According to HSE, the (100) surface of Fe7Ni3 (space group C2/m) (18.8 Å film) has a workfunction of 4.22 eV.

At the r2SCAN+D3(BJ) level, the neutral Zr$_\text{i}$ defect in Hf4 S2 Se8 Zr1 (space group P3m1) (45-atom cell) shows a maximum atomic displacement in the host lattice of 2.789 angstrom.

According to HSEsol, a (0001)-oriented Cu3 Si1 surface (space group P6$_{3}$/mmc) (10.2 Å film) (remark: doubtful: it includes the strain energy of another functional's geometry) has a surface energy of 1.39 J/m^2.

At the HSE level, the neutral V$_\text{Ge}$ defect (next to 1 C) in C1 Ge2 Si2 (space group Cm) (50-atom cell) shows a mean density of states in a window of roughly ±0.4 eV centred on E$_{F}$ of 0.117 states/eV per atom.

According to MS0, the Pb$_\text{Ge}$ defect (site 3 of 3) in Cu3 Ge5 K2 O14 (space group P$\bar{1}$) (1 in 5) (remark: doubtful: it includes the strain energy of another functional's geometry) has a ΔE$_{sub}$ of 3.76 eV.

According to LDA, Cl4 Cs2 Mn1 (space group C2/m) has a maximum site-projected spin moment of 4.658 Bohr magnetons. As measured, Cl4 Cs2 Mn1 (α (low-temperature, K2NiF4 type), I4/mmm) has an ordered moment of 4.9 μB (for Mn, 4.2 K, neutron diffraction).

At the r²SCAN level, Sc substituting for Ti in YTi2Co3 (space group P4/mmm) (1 in 8) shows a lattice parameter along the a axis of 3.097 angstrom, a lattice parameter c of 9.570 angstrom, an average distance from the impurity site to the 8 nearest atoms of 2.671 angstrom and a change in average atomic volume of 5.351 %.

According to rVV10, the Ge$_\text{Al}$ defect (3-fold site) in Al5 Ba3 (space group P6$_{3}$/mmc) (1 in 20) has a mean density of states in a window of roughly ±0.4 eV centred on E$_{F}$ of 0.484 states/eV per atom.